Computed values

| Compound | Symmetry | Case | Method | Remark | Result |
|---|---|---|---|---|---|
| Al$_3$Nb | I4/mmm | Sc$_{Al}$ center, lowest-energy inequivalent site, rich limits bounded by the elemental phases or spontaneous vacancy formation, competing compounds not considered | RPBE on r²SCAN geometries | not checked against measurements | solution energy (Nb-rich, Sc from bulk Sc) 0.05 eV; solution energy (Al-rich, Sc from bulk Sc) 0.61 eV |
| Cu | Fm-3m | randomly placed Ag atoms on Cu sites, mean over directions with stationary atoms, 12.0 defects for every 100 sites of the host lattice | r²SCAN + Kubo-Greenwood on PBEsol geometries | - | residual resistivity 0.90 μΩ cm; residual resistivity per defect concentration 0.075 μΩ cm per % of sites |
| polar orthorhombic (Pca21) Hf0.5Zr0.5O2 with Sr on 3.12% of the cation sites, compensating vacancies on 1.56% of the O sites and uncompensated vacancies on 3.12% of the O sites | - | stress-free, one quasi-random Zr16Hf15SrO61 cell, single domain, axis 1 the long one and 3 along the polarization as counted from fluorite | HSE06 | not checked against measurements | elastic constant C11 332 GPa; elastic constant C22 383 GPa; elastic constant C33 375 GPa; elastic constant C23 125 GPa; elastic constant C13 102 GPa; elastic constant C12 131 GPa |
| amorphous InGaZnO_x (In/Ga/Zn molar ratio 3/1/1) | - | In atom (with a share of the trapped electrons; neighbours O at 2.14, 2.14 and 2.17 Å; nearest metal Ga at 2.65 Å; 1.52 Å from the defect) at an O vacancy (charge 0; the missing O was bonded to 1 In and 2 Ga; nearest metals In at 1.5 Å, Ga at 1.6 Å, Ga at 2.4 Å, Zn at 2.7 Å and In at 3.4 Å) | r²SCAN ΔSCF | not checked against measurements; a learned potential made the glass | core-level In 3d binding-energy shift (relative to its element's mean in the defect-free film) -0.04 eV |
| α-cristobalite SiO$_2$(101) with 4.9 OCH$_3$ per nm² | - | etch step (*O)3Si(OCH3) + HF(g) + HF(g) → (*O)2SiF(OCH3) + *OH + HF(g) (HF breaking the Si-O back bond, with a second HF as the proton's relay), computational cell spanning 1.63 nm² in the surface plane | HSE06-D3(BJ)//r²SCAN+rVV10 | - | calculated gap of the thin slab with its surface states (before the step) 6.95 eV; highest occupied level of the slab (before the step, relative to vacuum) -7.59 eV; lowest unoccupied level of the slab (before the step, relative to vacuum) -0.64 eV; calculated gap of the thin slab with its surface states (at the transition state) 7.01 eV; calculated gap of the thin slab with its surface states (after the step, with any gaseous product gone) 6.85 eV; highest occupied level of the slab (after the step, with any gaseous product gone, relative to vacuum) -7.49 eV |
| N-vacancy defect near the interface between Al$_2$SiO$_5$ and GaN(0001) | - | GaN (000-1) N-face against Al$_2$SiO$_5$, interface 2, 6.1 Å into GaN, site bonded to 4 Ga | TASK | one site in one model; not converged with the cell's size; an unsure charge correction; the same calculation in HSE06 missed its lab check | transition level above valence band of GaN (+3/+1) 0.37 eV |
| ZnO:Na,Y (16.7 and 16.7 cat%, respectively), layered hexagonal structure with the layers fixed flat | - | cell and ions relaxed to zero stress, single Zn$_{32}$Na$_8$Y$_8$O$_{48}$ SQS cell | r²SCAN+rVV10 | - | effective coordination number of O 4.1; mean bond length of O 2.081 Å |
| In-vacancy defect close to the Al$_2$O$_3$-on-In$_{0.5}$Ga$_{0.5}$As(001) interface (In$_{0.5}$Ga$_{0.5}$As termination: As) | - | 2.3 Å into In$_{0.5}$Ga$_{0.5}$As from interface 2, lower As-terminated (001) In$_{0.5}$Ga$_{0.5}$As against Al$_2$O$_3$, site bonded to 4 As | r2SCAN | one site in one model; one charge is only metastable; includes a wider rearrangement of the stack; the same calculation in HSE06 missed its lab check | transition level above valence band of In0.5Ga0.5As (-2/-3) 0.96 eV |
| indium at the coincidence-lattice interface of molybdenum (110) with the (0001) face of β-phase Si$_3$N$_4$ | - | area per solute 1.05 nm², supercell with 15:2 surface cells, rotation angle 19.5°, in-plane strains in Si$_3$N$_4$ of 3.6% and 1.5% | r2SCAN | not checked against measurements; an idealized interface, with no sites tried inside the Si3N4; the fracture surfaces are metastable | free-surface segregation energy from a substitutional site in bulk Mo (negative if bound) (solute on the Mo fracture surface) -2.24 eV |
| GaN | - | (Mn$_{Ga}$ + Sn$_{Ga}$) complex, charge 0, spin 5/2, about C1 symmetry, nucleus: Sn with 4 N at 2.00 to 2.05 Å, part of the defect, 3.24 Å from the atom with the most spin | HSE06 | - | net spin on the atom (in its Voronoi cell) 0.011 electrons; net s spin on the atom (in its PAW sphere) 0.003 electrons; net p spin on the atom (in its PAW sphere) 0.003 electrons; net d spin on the atom (in its PAW sphere) 0.005 electrons; net f spin on the atom (in its PAW sphere) 0.001 electrons |
| 3C-SiC | - | Mg$_{Si}$ center, 3C polytype, charge +1, spin 3/2, about Td symmetry, nucleus: Si with 4 C at 1.86 to 1.89 Å, 1.86 Å from the atom with the most spin, mean of 12 alike | HSE06 | the isotropic part lacks core polarization | principal ²⁹Si hyperfine value (smallest in size) 7.80 MHz; principal ²⁹Si hyperfine value (middle in size) 8.80 MHz; principal ²⁹Si hyperfine value (largest in size) 9.18 MHz |
| zinc-blende InP | F-43m | O on P's site next to O on P's site, charge +2, C2v symmetry, local vibrational mode: the 5th highest of 6, shared by the defect's O and O, in a phonon gap | r2SCAN | the structure may be metastable in r2SCAN | angle of the motion from a ⟨111⟩ direction (for one of the defect's two O) 5 degrees |